First-principles data

HSE predicts that hexagonal AuCuNa₂Te₂ in P-6m2 (remark: doubtful: it includes the strain energy of another functional's geometry) has a ΔEf of -0.62 eV/atom.

r²SCAN gives orthorhombic Be₂SSe₂Zn in Cmc2₁ a ΔEf of -0.97 eV/atom.

GGA-PBEsol predicts that Al2CS in P-4m2 has a ΔEf of -0.53 eV/atom.

GGA-PBEsol predicts that La2Ag2O5 in C2/m has a ΔEf of -1.97 eV/atom.

rVV10 predicts that tetragonal As₄BeMgPb₂ in I-4 has a ΔEf of -0.06 eV/atom.

GGA-PBEsol gives orthorhombic Ga₅P₃Sb₂ in Imm2 a ΔEf of -0.25 eV/atom.

mBEEF gives orthorhombic AgRhW₂ in Pmm2 a ΔEf of 0.32 eV/atom.

r²SCAN gives cubic PdPtYZr in F-43m a ΔEf of -0.92 eV/atom.

SevenNet-l3i5 (machine-learned potential) gives monoclinic CdPb₃S₆Sn₂ in C2/m a ΔEf of -0.49 eV/atom.

GGA-PBEsol gives hexagonal CSY₂ in P6₃/mmc a ΔEf of -1.35 eV/atom.

GGA-PBEsol gives monoclinic Cu₃PSSe₃ in Cm a ΔEf of -0.18 eV/atom.

MS2 predicts that rhombohedral BaGe₂Pd in R-3m has a ΔEf of -0.69 eV/atom.

GGA-PBEsol gives orthorhombic AuLa₂PtZn₄ in Amm2 a ΔEf of -0.60 eV/atom.

MACE-MPA-0 (machine-learned potential) predicts that rhombohedral Al₂CaO₆Sn in R3 has a ΔEf of -2.70 eV/atom.

GGA-PBEsol gives HfZr3Nb4N4 in I4mm a ΔEf of -1.24 eV/atom.

r2SCAN+D4 gives orthorhombic As₂Ga₃InP₂ in Amm2 a ΔEf of -0.42 eV/atom.